trigonal BiFeIrO$_{6}$ in P-31c, #163 by r²SCAN+U => total DOS at the Fermi energy calculated with SOC 0.36 per eV per atom
MgAu14Ga in P4/mmm by r2SCAN => total DOS at the Fermi energy calculated with SOC 0.33 per eV per atom
orthorhombic Y$_{5}$Sb$_{2}$Te$_{2}$ in Cmce, #64 by r²SCAN+rVV10 => total DOS at the Fermi energy calculated with SOC 0.69 per eV per atom
tetragonal NiIr$_{4}$CuGa$_{2}$ in P4/mmm, #123 by r2SCAN => total DOS at the Fermi energy calculated with SOC 0.54 per eV per atom
trigonal Ir$_{2}$Zn in P-3m1, #164 by r2SCAN => total DOS at the Fermi energy calculated with SOC 0.67 per eV per atom, cohesive energy including spin-orbit coupling 4.84 eV per atom
orthorhombic YZrPt in Pnma, #62 by r2SCAN => total DOS at the Fermi energy calculated with SOC 0.74 per eV per atom, cohesive energy including spin-orbit coupling 5.92 eV per atom
rhombohedral SrIr$_{12}$B$_{6}$ in R-3m, #166 by r2SCAN => total DOS at the Fermi energy calculated with SOC 0.65 per eV per atom
orthorhombic NbRuAu in Cmcm, #63 by r2SCAN => total DOS at the Fermi energy calculated with SOC 0.43 per eV per atom
tetragonal RhPt$_{6}$Cu$_{2}$ in P4$_{2}$/mnm, #136 by r2SCAN => total DOS at the Fermi energy calculated with SOC 1.06 per eV per atom, cohesive energy including spin-orbit coupling 4.96 eV per atom
Pd2PtTe2 in Ibam by r2SCAN => total DOS at the Fermi energy calculated with SOC 0.67 per eV per atom
orthorhombic Sc$_{6}$Pt$_{2}$In in Immm, #71 by r2SCAN => total DOS at the Fermi energy calculated with SOC 0.76 per eV per atom
YScAu2Sn2 in Pm by r2SCAN => total DOS at the Fermi energy calculated with SOC 0.018 per eV per atom
monoclinic Nd$_{3}$Pt$_{7}$Sb$_{4}$ in C2/m, #12 by r2SCAN => total DOS at the Fermi energy calculated with SOC 0.44 per eV per atom
orthorhombic AuIn in Cmcm, #63 by r2SCAN => total DOS at the Fermi energy calculated with SOC 0.28 per eV per atom
Nb2Pd4Pt in C2/m by r2SCAN => total DOS at the Fermi energy calculated with SOC 0.77 per eV per atom
Heusler Co2TiSn in Fm-3m by r2SCAN => total DOS at the Fermi energy calculated with SOC 0.21 per eV per atom